First-principles data

| Compound | Symmetry | System | Method | Remark | Calculated Eg [eV] | lab value |
|---|---|---|---|---|---|---|
| Cd3SnSe5 | No. 1 | start: r²SCAN | GW (G₀W₀@r2SCAN) | - | 1.77 | - |
| Ni3In2Se2 | No. 166 | - | r2SCAN+rVV10 | - | 0.00 | - |
| K2MgF4 | I4/mmm | - | HSE06 hybrid DFT | - | 8.73 | - |
| SrSn2BrF5 | No. 99 | - | r2SCAN+rVV10 | - | 2.44 | - |
| Mg2Zn2Mo5N9 | No. 156 | - | r2SCAN meta-GGA | - | 0.00 | - |
| Ba2ZnMoO6 | Fm-3m | - | HSE06 hybrid DFT | - | 3.62 | - |
| Na2Ca2LuSbF12 | No. 143 | without spin polarization | r2SCAN meta-GGA | - | 5.65 | - |
| KBa4Nb3S12 | No. 2 | - | r2SCAN+rVV10 | - | 2.12 | - |
| LiHCl2 | Fdd2 | - | r2SCAN meta-GGA | - | 6.60 | - |
| anti-K2NiF4-type Ba4As2O | - | - | HSE06 hybrid DFT | - | 1.25 | - |
| CsBrClF | P4mm | - | HSE06 hybrid DFT | - | 3.66 | - |
| Nd2TiO3S2 | Immm | - | HSE06 hybrid DFT | 4f levels left out | 1.57 | - |
| rock-salt PbTe | Fm-3m | - | HSE06 hybrid DFT | - | 1.15 | band gap 0.29 eV (bulk) |
| NaSrAu2P2 | No. 164 | - | DFT (PBEsol) | - | 0.00 | - |
| rhombohedral LaOF | - | - | DD-r2SCANH with spin-orbit coupling | - | 7.20 | - |
| dolomite-type CaSn(BO3)2 | - | - | HSE06 hybrid DFT | - | 5.91 | - |
| RhP3 | No. 204 | - | r2SCAN meta-GGA | - | 0.00 | - |
| Ca2Cu2I | No. 187 | - | r2SCAN meta-GGA | - | 0.00 | - |
| TmRuGe | No. 62 | - | r2SCAN meta-GGA | 4f levels left out | 0.00 | - |
| LiTaO3 | No. 52 | - | HSE06 hybrid DFT | - | 4.72 | LiTaO3 (R3c): band gap 4.7 eV |
| KAgI2 | No. 15 | - | HSE06 hybrid DFT | - | 3.47 | - |
| BaInPbH | No. 160 | - | HSE06 hybrid DFT | - | 0.00 | - |
| RbCaI3 | No. 221 | - | HSE06 hybrid DFT | - | 4.41 | - |
| KGe5As5P2 | No. 14 | - | HSE06 hybrid DFT | - | 1.49 | - |